Simulation summary

Compound, Space group, System, Theory, Result
Ta3RhGe2C, P3m1, -, r2SCAN, mean atomic volume 15.0 Å³/atom
PaCo4Te, R3m, elements: metals, r2SCAN, lowest formation energy of an AB + BA antisite defect pair 0.64 eV